{"compound": "antifluorite dimagnesium silicide", "system": "V_Si", "method": "DD-RSH-CAM", "remark": "further charges may be stable", "(2+/+) level relative to the valence band maximum [eV]": 0.50, "(2+/+) level's depth below the conduction band minimum [eV]": 0.04, "(+/0) level relative to the valence band maximum [eV]": 0.54, "(+/0) level's depth below the conduction band minimum [eV]": 0.00}
{"compound": "LaZnPO", "space_group": "P4/nmm, #129", "system": "V_La", "method": "r²SCAN with HSE06 band edges", "(0/-) level relative to the valence band maximum [eV]": 0.02, "(0/-) level's depth below the conduction band minimum [eV]": 1.42, "(-/2-) level relative to the valence band maximum [eV]": 0.07, "(-/2-) level's depth below the conduction band minimum [eV]": 1.36, "(2-/3-) level relative to the valence band maximum [eV]": 0.16, "(2-/3-) level's depth below the conduction band minimum [eV]": 1.27}